Simulation summary

tantalum trialuminide (TaAl3) (#139) (D0_22, constant P = −2 GPa, tension ∥ [001], other stress components relaxed, stress and strain relative to the hydrostatic reference) was studied in r2SCAN, where its volume change (at 1% tensile strain) equals 0.7 %, its volume change (at 2.5% tensile strain) equals 1.8 %, its volume change (at 5% tensile strain) equals 3.7 %, its volume change (at 7.5% tensile strain) equals 5.7 %, its volume change (at 10% tensile strain) equals 7.8 % and its volume change (at 12.5% tensile strain) equals 10.0 %.
Within DD-RSH-CAM, an Ag-on-Al substitution in rhombohedral perovskite lanthanum aluminum oxide is found to have a distance from the Ag atom to its nearest neighbour, O (charge -1) of 2.08 Å, a displacement of the Ag atom from the lattice site (charge -1) of 0.00 Å, a distance from the Ag atom to its nearest neighbour, O (charge -2) of 2.12 Å and a displacement of the Ag atom from the lattice site (charge -2) of 0.33 Å.
The band of the bend of OH bonded to Si (mixed with the Si-O stretch of OH bonded to Si; motion of the slab's own bonds; the lower in wavenumber of 2 such; one mode per cell) at the reacting site before the step O-SiMe3* + Sn(NMe2)4 → O-Sn(NMe2)3* + SiMe3(NMe2) (earlier: SiMe3(NMe2) binds at O-H and loses NMe2 as HNMe2) on α-cristobalite SiO2(101) with 4.9 single silanols per nm² (1.6 nm² cell) was studied in r2SCAN+rVV10 (remark: not checked against measurements), where its infrared intensity (per cell, field normal to the surface) equals 1.8 km/mol.
(La, Ga) co-substituted perovskite BaTiO3 (4 La on Ba sites and 4 Ga on Ti sites per 8 formula units) (SQS (one configuration), zero-stress relaxation, monoclinic Cc, pseudocubic a ≤ b ≤ c, single domain at 0 K, constant strain (clamped)) was studied in PBEsol (remark: the same calculation in r2SCAN+rVV10 missed its lab check; the cell is polar, so this may be a frozen ferroelectric's response), where its lowest principal static permittivity equals 58.4, its middle principal static permittivity equals 80.0 and its highest principal static permittivity equals 91.0.